Calculated properties

We ran DFT-r2SCAN on strontium pyrotantalate [C2/m, no. 12] (absolute temperature 300 K) and found that its median free path (heat carriers) is 29 nm, its median speed (heat carriers) is 2.5 km/s and its median lifetime (heat carriers) is 11 ps.
We ran r2SCAN+U on Sr₃V₂O₆ [P-1, no. 2] and found that its rms displacement at 298 K (Sr, a) is 0.077 Å, its rms displacement at 298 K (Sr, b) is 0.077 Å, its rms displacement at 298 K (Sr, c) is 0.077 Å, its rms displacement at 298 K (V, a) is 0.076 Å, its rms displacement at 298 K (V, b) is 0.068 Å and its rms displacement at 298 K (V, c) is 0.070 Å.
We ran HSE06 + SOC on Rh₂TeO₆ [P4₂/mnm, no. 136] and found that its undoped conductivity over relaxation time (900 K) is 0.0024 ×10¹⁸ per Ω m s.
We ran DFT-r2SCAN on Na2SnF6 [P42/mnm] and found that its static dielectric constant is 4.4.
When TaW₇ [P4/mmm, no. 123] is calculated with DFT-r2SCAN, the highest phonon frequency is 224 cm-1, the mean phonon frequency is 164 cm-1, the Debye temperature of the mean phonon frequency is 315 K, the widest phonon gap is 0 cm-1, the zero point energy is 30.6 meV/atom and the isochoric specific heat at 298 K is 0.129 J/(g K).
When Sc₄Sn₂CN [P-3m1, no. 164] is calculated with DFT-r2SCAN, the plasma energy (a) is 5.2 eV and the plasma energy (c) is 1.3 eV.
When BaLaAgO₃ [P2₁/m, no. 11] is calculated with DFT-r2SCAN, the rms displacement along one axis at 0 K (Ag) is 0.048 Å, the rms displacement along one axis at 0 K (Ba) is 0.042 Å, the rms displacement along one axis at 0 K (La) is 0.035 Å and the rms displacement along one axis at 0 K (O) is 0.063 Å.
We ran DFT-r2SCAN on AgBiSCl₂ [Cmcm, no. 63] and found that its formation energy is -0.76 eV per atom.
When holes in Ag2HgGeTeS3 [Cm] is calculated with HSE06 + SOC, the highest power factor over relaxation time (300 K) is 15 ×10¹⁰ W/(m K² s), the highest power factor over relaxation time (600 K) is 31 ×10¹⁰ W/(m K² s) and the highest power factor over relaxation time (900 K) is 43 ×10¹⁰ W/(m K² s).
We ran r2SCAN and r2SCAN+rVV10 on potassium tetrachloropalladate(II) [P4/mmm, no. 123] and found that its static dielectric constant is 4.5.
When YAgCr2O8 [I-4] is calculated with DFT-r2SCAN, the strongest Raman line is 880 cm-1, the strongest Raman line percent of area is 38, the strongest Raman line efficiency is 4500 ×10⁻⁹ per cm per sr, the total Raman efficiency is 12000 ×10⁻⁹ per cm per sr and the mean electronic permittivity is 5.70.
When CrSbSe₄ [C2/m, no. 12] (absolute temperature 600 K) is calculated with r2SCAN+rVV10, the median free path (heat carriers) is 35 nm, the median speed (heat carriers) is 2.4 km/s and the median lifetime (heat carriers) is 13 ps.
We ran DFT-r2SCAN on zirconium(IV) nitride [Fd-3m, no. 227] (absolute temperature 600 K) and found that its frequency below which heat is carried (50%) is 57 cm-1 and its frequency below which heat is carried (90%) is 223 cm-1.
When orthorhombic CaVO₃ [Pnma, no. 62] is calculated with PBEsol+U, the static dielectric constant is 52.6.
We ran r2SCAN + SOC on conduction electrons in RhSiTe [P2₁/c, no. 14] (remark: The undoped crystal's own electrons and holes change the coefficient by 10 μV/K or more up to 10¹⁸ per cm³ at 600 K and up to 10¹⁹ at 900 K, and the second set's often at heavier doping and lower temperature too. Those values, of which some even have their sign reversed, hang on the gap, and on giving electrons and holes the same relaxation time. r2SCAN usually makes a gap too narrow. HSE06 gives these bands a gap of 0.95 eV) and found that its Seebeck coefficient at 300 K (doping 1e+18 per cm³) is -418 μV/K, its Seebeck coefficient at 300 K (doping 1e+19 per cm³) is -232 μV/K, its Seebeck coefficient at 300 K (doping 1e+20 per cm³) is -120 μV/K and its Seebeck coefficient at 300 K (doping 1e+21 per cm³) is -77 μV/K.
We ran r2SCAN+rVV10 on Sr6N2Te3 [R-3c] and found that its mean phonon frequency (Sr) is 118 cm-1, its mean phonon frequency (N) is 343 cm-1 and its mean phonon frequency (Te) is 88 cm-1.